First-principles data

Compound & Symmetry & Case & Theory & Remark & Result \\
\hline
gaseous As(NHtBu)3 & - & - & PBE0-D3(BJ) & - & As-N distance (centre to ligand) 1.857 Å; intrinsic atomic orbital charge on the central As 0.88 e; Bader charge on the central As 1.45 e \\
reaction Ta(N(CH3)2)* → Ta(CH3NCH2)* + H* on N-terminated ε-TaN(10-11) & - & - & optB88-vdW//rev-vdW-DF2 & this method puts whole depositions too far uphill & reaction energy (each species adsorbed separately) -1.02 eV \\
CH$_{3}$I* dissociation to CH$_{3}$* + I* on the Al$_{3}$Sc(111) surface exposing both Al and Sc & - & - & rev-vdW-DF2 & this method missed its lab check & activation barrier from the adsorbed reactant 0.65 eV; energy of the transition state relative to the gas-phase reactant -0.13 eV \\
gas-phase reaction AlCpI2 → AlCp + I2 & - & - & r2SCAN-D4//PBE0-D3(BJ) & the same calculation in ωB97M-V missed its lab check on main-group barriers; the saddle lies below the separated products; the program warned about an electronic state; a bond opens before this saddle, over an unknown barrier & activation enthalpy at 298 K (one step) 253.3 kJ/mol \\
gas-phase reaction cyclo[CH(CH2CH3)CH2CH2CH2CH2] → cyclo[C(CH2CH3)CH2CH2CH2CH] + H2 & - & - & RPBE//PBE0-D3(BJ) & not checked against measurements & reaction enthalpy at 298 K 79.4 kJ/mol \\
intermetallic Al$_{3}$V & I4/mmm & 0.2 at.% excess Al, D022 structure & PBEsol + transition-state theory with r2SCAN vibrations & the same calculation in r2SCAN missed its lab check on diffusion in compounds; a lower path may exist; uses lower magnetic states in which it wasn't relaxed & Arrhenius activation energy at 300 °C of the net-transport (not tracer) diffusivity of whole formula units (along c) 4.78 eV; log10 of the net-transport (not tracer) diffusivity of whole formula units in cm²/s at 100 °C (along c) -63.6; log10 of the net-transport (not tracer) diffusivity of whole formula units in cm²/s at 300 °C (along c) -41.1; log10 of the net-transport (not tracer) diffusivity of whole formula units in cm²/s at 400 °C (along c) -34.8 \\
gas-phase dissociative ionization e⁻ + ZnEt → Zn + C2H5⁺ + 2 e⁻ & - & - & r2SCAN-D4//ωB97X-D3(BJ) & not checked against measurements & thermochemical threshold energy at 0 K 8.76 eV \\
the gas-phase dissociative ionization e⁻ + P(SH)3 → P(SH)2⁺ + SH + 2 e⁻ & - & - & ωB97M-V//ωB97X-D3(BJ) & not checked against measurements & thermochemical threshold energy at 0 K 9.91 eV \\
CH3CH(CH3)N adsorbed on Al/Ni-terminated NiAl(110) & - & - & r2SCAN+rVV10//rev-vdW-DF2 & the same calculation in rev-vdW-DF2 missed its lab check & formation energy (against CH4(g), NH3(g) and H2(g)) 1.69 eV \\
alpha-quartz SiO$_{2}$ & - & Si-site As (AsSi), net spin 1 μB at charge 0 and 0 μB at charge -1 & DD-r2SCAN & one charge is never the lowest (negative U); such values missed their lab check & relaxation energy (charge 0, from the geometry of charge -1) 1.72 eV; Huang Rhys factor (charge 0, from the geometry of charge -1) 44; effective phonon energy (charge 0, along the 0/-1 configuration coordinate) 34 meV; relaxation energy (charge -1, from the geometry of charge 0) 2.02 eV; Huang Rhys factor (charge -1, from the geometry of charge 0) 47; effective phonon energy (charge -1, along the 0/-1 configuration coordinate) 38 meV \\
gas-phase reaction As(NH2)3 → As(NH2)2 + NH2 & - & - & PBE0-D3(BJ) & not checked against measurements & bond dissociation enthalpy at 298 K 287.5 kJ/mol; reaction entropy at 298 K and 1 bar 170 J/(mol K) \\
hydroxylated α-Al2O3(0001), with 15.3 bridging OH per nm² & - & Al atom (bonded to H and 2 C, and to O of the surface) of intact adsorbed AlHMe2, coverage 0.73 per nm² & HSE06 ΔSCF on r2SCAN+rVV10 geometries & its lab check passed, but had no case like this & core-level Al 2p3/2 binding-energy shift (relative to the substrate's own line) -0.41 eV \\
3C-SiC & - & Si-site Cu (CuSi) & hybrid DFT (HSE06) & this method missed its lab check on levels & zero phonon line (hole capture at charge -1) 1.37 eV; relaxation energy (hole capture at charge -1) 0.26 eV; mean phonon energy (hole capture at charge -1) 77 meV; lower bound on the Huang Rhys factor (hole capture at charge -1) 3.4; classical barrier to nonradiative capture (hole capture at charge -1) 1.20 eV; emission peak if radiative (hole capture at charge -1) 1.12 eV \\
AlCpI adsorbed on Al/Ir-terminated IrAl(110) & - & - & rev-vdW-DF2 & - & net Bader charge on the adsorbate 0.28 e; work function change on adsorption (one adsorbate per 1.02 nm²) -0.35 eV; highest harmonic wavenumber of the adsorbate 3070 cm-1 \\
initially bare Si(100), with buckled dimers (p(2×2)), then modified (added Cl: 3.4 per nm²) & - & recoil ejection of Cl from the surface, kick along the outward normal to the Cl atom, which has 1 Cl-Si bond to the surface and is outermost, 1.18 nm² cell at 0 K & r2SCAN+rVV10 on r2SCAN geometries & the same calculation in r2SCAN missed its lab check on differences between elements' cohesive energies & frozen-atom removal energy (to take neutral Cl far away with every atom frozen) 4.17 eV \\
intermetallic PdAl & P2$_{1}$3 & antisite–interstitial pair (Al_Pd + Pd_i), lowest such form found & PBEsol + dilute-defect thermodynamics & not checked against measurements & effective (Arrhenius) formation energy at 300 °C (stoichiometric crystal) 3.84 eV; effective (Arrhenius) formation energy at 300 °C (0.2 at.% excess Al) 3.05 eV; effective (Arrhenius) formation energy at 300 °C (0.2 at.% excess Pd) 4.64 eV \\